decomposition of chemisorbed or physisorbed CH3C(CH2)NCCHN to surface-bound CH3C(CH)NCCHN and H on Co/Si-terminated CoSi2(110)
functional: RPBE//rev-vdW-DF2
remark: not checked against measurements
ΔE of reaction with adsorbates at infinite separation: -0.04 eV

reaction TiCp2* → Ti(cyclo[CCHCHCHCH])(Cp)* + H* on Si/Ti-terminated C54-TiSi2(131) (axes a < b < c)
functional: optB88-vdW//rev-vdW-DF2
remark: this method puts whole depositions too far uphill; an adsorbate's ring lies on the surface, and has nearly left its metal
ΔE of reaction with adsorbates at infinite separation: 0.02 eV

decomposition of surface-bound SiF3 to surface-bound SiF2 and fluorine adatom on Rh(100)
functional: optB88-vdW//rev-vdW-DF2
remark: not checked against measurements
ΔE of reaction with adsorbates at infinite separation: 0.73 eV

reaction Al(acac)(CH3)* → Al(acac)* + CH3* on Al/Cu-terminated η2-CuAl(001) (axes b < c < a), acac: acetylacetonate
functional: optB88-vdW//rev-vdW-DF2
remark: this method puts whole depositions too far uphill
ΔE of reaction with adsorbates at infinite separation: 0.60 eV